Computed values

gamma-tellurium dioxide, (010) slab, thickness t = 10.2 Å; DFT (PBE); mean distance to the nearest neighbour 1.892 Å; distance between the film's outermost nuclei 9.504 Å; shortest distance between two atoms 1.812 Å
SnCuAg2 in Pmn21, No. 31, (100) slab, thickness t = 4.6 Å; DFT (PBEsol); mean distance to the nearest neighbour 2.739 Å; distance between the film's outermost nuclei 2.476 Å; shortest distance between two atoms 2.715 Å
MoVN2 in P-6m2, No. 187, (11-20) slab, thickness t = 8.5 Å; DFT (PBE); mean distance to the nearest neighbour 2.042 Å; distance between the film's outermost nuclei 6.872 Å; shortest distance between two atoms 1.937 Å
HfSn2SSe5 in Cm, sheet, 2 layers; PBE+D3(BJ); mean distance to the nearest neighbour 2.659 Å; height between the outermost atoms 9.308 Å; mean spacing of the layers 6.069 Å
AlGa2P2As in Imm2, No. 44, (010) slab, thickness t = 7.8 Å; DFT (PBEsol); mean distance to the nearest neighbour 2.354 Å; distance between the film's outermost nuclei 6.406 Å; shortest distance between two atoms 2.320 Å
Fe2MoB4 in Immm, No. 71, (001) slab, thickness t = 6.2 Å; DFT (PBEsol); mean distance to the nearest neighbour 1.937 Å; distance between the film's outermost nuclei 4.547 Å; shortest distance between two atoms 1.793 Å
W3TaSi8 in Cmmm, No. 65, (010) slab, thickness t = 11.8 Å; DFT (PBEsol); mean distance to the nearest neighbour 2.552 Å; distance between the film's outermost nuclei 10.46 Å; shortest distance between two atoms 2.503 Å
InSn in C2/m, No. 12, (010) slab, thickness t = 6.7 Å; DFT (PBEsol); mean distance to the nearest neighbour 3.132 Å; distance between the film's outermost nuclei 5.118 Å; shortest distance between two atoms 3.069 Å
WZrC2 in P-6m2, No. 187, (11-20) slab, thickness t = 9.1 Å; DFT (PBEsol); mean distance to the nearest neighbour 2.126 Å; distance between the film's outermost nuclei 7.923 Å; shortest distance between two atoms 1.985 Å
BiAu2InSb2 in R3m, No. 160, (11-20) slab, thickness t = 9.3 Å; DFT (PBE); mean distance to the nearest neighbour 2.791 Å; distance between the film's outermost nuclei 7.280 Å; shortest distance between two atoms 2.679 Å
Mo3TaN4 in C2/m, No. 12, (010) slab, thickness t = 4.3 Å; DFT (PBEsol); mean distance to the nearest neighbour 2.079 Å; distance between the film's outermost nuclei 2.704 Å; shortest distance between two atoms 2.044 Å
B19 Mg0.5Cd0.5, (110) slab, thickness t = 8.2 Å; DFT (PBE); mean distance to the nearest neighbour 2.979 Å; distance between the film's outermost nuclei 6.062 Å; shortest distance between two atoms 2.978 Å
AlNiRuTa in P4mm, No. 99, (110) slab, thickness t = 8.4 Å; DFT (PBEsol); mean distance to the nearest neighbour 2.506 Å; distance between the film's outermost nuclei 6.662 Å; shortest distance between two atoms 2.433 Å
SnSSe in P3m1, sheet, 3 layers; PBE+D3(BJ); mean distance to the nearest neighbour 2.638 Å; height between the outermost atoms 14.95 Å; mean spacing of the layers 5.935 Å
Al2InSb3 in P3m1, No. 156, (11-20) slab, thickness t = 6.7 Å; r2SCAN meta-GGA; mean distance to the nearest neighbour 2.693 Å; distance between the film's outermost nuclei 5.241 Å; shortest distance between two atoms 2.651 Å
Al9NbTa2 in C2/m, No. 12, (100) slab, thickness t = 13.6 Å; DFT-LDA; mean distance to the nearest neighbour 2.655 Å; distance between the film's outermost nuclei 11.83 Å; shortest distance between two atoms 2.589 Å
TaAlCSi in R3m, No. 160, (11-20) slab, thickness t = 9.1 Å; r2SCAN meta-GGA; mean distance to the nearest neighbour 2.154 Å; distance between the film's outermost nuclei 7.860 Å; shortest distance between two atoms 1.972 Å
TaMoSe4 in Cm, sheet, 1 layer; PBE+D3(BJ); mean distance to the nearest neighbour 2.560 Å; height between the outermost atoms 3.366 Å; lattice constant a 3.366 Å; lattice constant b 5.835 Å
ordered Zr0.5Ti0.5O2 in Pc, No. 7, (010) slab, thickness t = 15.0 Å; DFT (PBE); mean distance to the nearest neighbour 1.905 Å; distance between the film's outermost nuclei 14.42 Å; shortest distance between two atoms 1.781 Å
CsCl-type ruthenium monosilicide, (110) slab, thickness t = 16.5 Å; DFT (PBEsol); mean distance to the nearest neighbour 2.481 Å; distance between the film's outermost nuclei 14.53 Å; shortest distance between two atoms 2.420 Å
AgCu2Al3 in C2, (100) surface, 4.5 Å film; DFT (PBEsol); mean distance to the nearest neighbour 2.608 Å; distance between the film's outermost nuclei 2.629 Å; shortest distance between two atoms 2.576 Å
ordered W0.5Mo0.5Te2, free-standing 2D crystal; DFT (PBE); mean distance to the nearest neighbour 2.731 Å; height between the outermost atoms 3.618 Å; lattice constant a 3.548 Å; lattice constant b 6.145 Å; mean distance from Te to its 3 nearest neighbours 2.733 Å
AgCoAs2 in P-3m1, No. 164, (11-20) slab, thickness t = 5.7 Å; DFT (PBE); mean distance to the nearest neighbour 2.426 Å; distance between the film's outermost nuclei 4.038 Å; shortest distance between two atoms 2.296 Å
Nb5CN4 in I4/m, No. 87, (001) slab, thickness t = 8.8 Å; DFT (PBE); mean distance to the nearest neighbour 2.160 Å; distance between the film's outermost nuclei 7.181 Å; shortest distance between two atoms 2.107 Å